Calculated properties

| formula | system | theory | remark | segregation energy from the same sort of site in bulk CuAl$_2$ (negative if bound) at the most stable site [eV] |
|---|---|---|---|---|
| interstitial carbon in the (112)[1$\bar{1}$0] symmetrical tilt boundary of θ-phase CuAl$_2$ | segregant areal density 1.21 nm^-2 | RPBE | not checked against measurements; may include another fault beside the boundary; a lower structure may exist | -0.28 |